Calculated properties

compound  symmetry  case  theory  remark  result
Sc adatom on Al/Sc-terminated C15 Al2Sc(110)  -  ideal bulk truncation, energetically most favorable termination  RPBE  not checked against measurements; its lowest form is Sc on Al's site plus Al adatom; uses lower magnetic states in which it wasn't relaxed; this ideal face wouldn't be stable in equilibrium  effective formation energy at 300 °C relative to the stoichiometric bulk crystal 0.53 eV
ScAl  Pm-3m  Sc vacancy  RPBE  the same calculation in r2SCAN missed its lab check on diffusion in compounds  effective energy of formation of the defect at 300 °C, stoichiometric crystal 0.63 eV
the Si vacancy on Si/Ti-terminated Mn5Si3-type Ti5Si3(10-11)  -  ideal cut, lowest-energy termination  RPBE  not checked against measurements; uses lower magnetic states in which it wasn't relaxed  effective formation energy at 300 °C relative to the stoichiometric bulk crystal 0.33 eV
tetragonal LaSi2 (lanthanum disilicide)  I4_1/amd  lanthanum self-interstitial  PBEsol  not checked against measurements; its lowest form is La on Si's site plus Si interstitial  effective energy of formation of the defect at 300 °C, stoichiometric crystal 6.99 eV; E_bind (> 0 is attractive) for La on Si's site and Si interstitial 1.21 eV
orthorhombic RhSi (rhodium monosilicide)  Pnma  silicon monovacancy  r2SCAN  this method missed its lab check on diffusion in compounds  effective energy of formation of the defect at 300 °C, stoichiometric crystal 2.16 eV
Pt2Si  I4/mmm  interstitial Si  RPBE  not checked against measurements  effective energy of formation of the defect at 300 °C, stoichiometric crystal 2.77 eV
cubic AlPt  P2_13  platinum self-interstitial  RPBE  not checked against measurements  effective energy of formation of the defect at 300 °C, stoichiometric crystal 3.69 eV
the Al vacancy on Al/Ni-terminated D513 Ni2Al3(01-11)  -  ideal cut, lowest-energy termination  PBEsol  not checked against measurements; its lowest form is Ni vacancy plus Ni on Al's site; a lower form of the defect may exist; this ideal face wouldn't be stable in equilibrium  effective formation energy at 300 °C relative to the stoichiometric bulk crystal 1.42 eV
cubic AuAl2 (gold dialuminide)  Fm-3m  Au_Al-V_Al pair  RPBE  the same calculation in r2SCAN missed its lab check on diffusion in compounds  effective energy of formation of the defect at 300 °C, stoichiometric crystal 2.32 eV
V_Al on the Al–Zr-terminated L1_2 Al3Zr(100) surface  -  ideal bulk truncation, energetically most favorable termination  RPBE  not checked against measurements  effective formation energy at 300 °C relative to the stoichiometric bulk crystal 1.50 eV
aluminum adatom on the aluminum-terminated (110) face of D0_22-type Al3Ti  -  ideal bulk truncation, energetically most favorable termination  RPBE  not checked against measurements; uses lower magnetic states in which it wasn't relaxed  effective formation energy at 300 °C relative to the stoichiometric bulk crystal 0.20 eV
Ru adatom on Ru/Si-terminated Pnma Ru2Si(100)  -  ideal bulk truncation, energetically most favorable termination  RPBE  not checked against measurements; may include the magnetism of the slab's underside; uses lower magnetic states in which it wasn't relaxed; this ideal face wouldn't be stable in equilibrium  effective formation energy at 300 °C relative to the stoichiometric bulk crystal 0.53 eV
cubic NiSi2 (nickel disilicide)  Fm-3m  nickel monovacancy  PBEsol  the same calculation in r2SCAN missed its lab check on diffusion in compounds; which defect holds an off-stoichiometry is unsure  effective energy of formation of the defect at 300 °C, stoichiometric crystal 0.86 eV
Al vacancy on Al-terminated L10 TiAl(100)  -  ideal bulk truncation, energetically most favorable termination  RPBE  not checked against measurements; uses lower magnetic states in which it wasn't relaxed  effective formation energy at 300 °C relative to the stoichiometric bulk crystal 0.86 eV
Pt2Al3  P-3m1  interstitial Pt  PBEsol  not checked against measurements  effective energy of formation of the defect at 300 °C, stoichiometric crystal 1.21 eV
tetragonal Al3V (vanadium trialuminide)  I4/mmm  Al–V vacancy pair, TiAl3 prototype, Pearson symbol tI8  r2SCAN  this method missed its lab check on diffusion in compounds; uses lower magnetic states in which it wasn't relaxed  effective energy of formation of the defect at 300 °C, stoichiometric crystal 3.02 eV
silicon adatom on the silicon-terminated (10-11) face of C40-phase NbSi2  -  bulk-terminated surface  PBEsol  not checked against measurements; its lowest form is Si vacancy plus 2 × Si adatom; may depend on the cell's size; may not be converged with the cell's size; uses lower magnetic states in which it wasn't relaxed; another, rearranged cut of this plane is lower; this ideal face wouldn't be stable in equilibrium  effective formation energy at 300 °C relative to the stoichiometric bulk crystal -0.52 eV
rhombohedral Al5Mo  R-3c  aluminum monovacancy  RPBE  the same calculation in r2SCAN missed its lab check on diffusion in compounds  effective energy of formation of the defect at 300 °C, stoichiometric crystal 0.78 eV
Cu3Al  Pmmn  Al vacancy, with the a axis shorter than b  r2SCAN  this method missed its lab check on diffusion in compounds; its lowest form is Cu vacancy plus Cu on Al's site  effective energy of formation of the defect at 300 °C, stoichiometric crystal 1.35 eV
Au adatom on AuAl(10-1) (P21/m, Al/Au-terminated)  -  ideally truncated crystal, lowest-energy surface termination, cell angle beta of 92 degrees  RPBE  not checked against measurements; may depend on the cell's size; this ideal face wouldn't be stable in equilibrium  effective formation energy at 300 °C relative to the stoichiometric bulk crystal 0.05 eV
Al3Hf  I4/mmm  Hf on Al's site paired with one Al vacancy, D022 structure  RPBE  the same calculation in r2SCAN missed its lab check on diffusion in compounds; its lowest form is Hf vacancy plus 2 × Hf on Al's site  effective energy of formation of the defect at 300 °C, stoichiometric crystal 2.31 eV
PdAl  P213  Pd on Al's site paired with one Al vacancy  RPBE  the same calculation in r2SCAN missed its lab check on diffusion in compounds  effective energy of formation of the defect at 300 °C, stoichiometric crystal 2.78 eV
adsorbed Ti atom on Si-terminated TiSi(100) (FeB type)  -  ideal bulk truncation, energetically most favorable termination  RPBE  not checked against measurements; uses lower magnetic states in which it wasn't relaxed; this ideal face wouldn't be stable in equilibrium  effective formation energy at 300 °C relative to the stoichiometric bulk crystal -0.13 eV
monoclinic AlCu  C2/m  aluminum monovacancy, β = 125°  PBEsol  the same calculation in r2SCAN missed its lab check on diffusion in compounds; its lowest form is Cu vacancy plus Cu on Al's site  effective energy of formation of the defect at 300 °C, stoichiometric crystal 0.78 eV